Computed values

DFT (r2SCAN) gives cubic Sr₆ZrO₈ (Fm3̄m) a density of 4.74 g/cm³, an energy above competing phases of 19 meV/atom and a cohesive energy of 5.77 eV/atom.

hybrid DFT (HSE06) predicts that ferrous pseudobrookite (FeTi₂O₅) has a computed band gap of 1.81 eV.

DFT (r2SCAN) predicts that tetragonal CeSbSe (P4/nmm) (remark: the magnetic order is undecided) has a largest atomic moment of 0.90 μB, a magnetisation of 0.12 T, a size of the spin polarisation at Fermi level of 86 % and a lead of parallel spins over the best other order of 0.8 meV per magnetic atom.

r²SCAN+rVV10 gives monoclinic Ga₁₇O₂₁N₃ (Cm) a shear modulus of 92 GPa and a Young's modulus of 241 GPa.

r²SCAN+rVV10 predicts that Ge2S3F (R3) has a bulk modulus of 28 GPa.

r²SCAN+U+rVV10 predicts that Co16MoO6(TeO4)(TeO6)3(TeO3)3 (P1) has a shear modulus of 26 GPa and a Young's modulus of 69 GPa.

DFT (r2SCAN) gives a (102) slab of monoclinic Cs₁₃LiMgGe₁₆ (P2₁/c) a surface energy of 0.24 J/m2.

DFT (r2SCAN) predicts that trigonal TiTa₆V₁₂WS₃₈ (P3) has a bulk modulus of 43 GPa.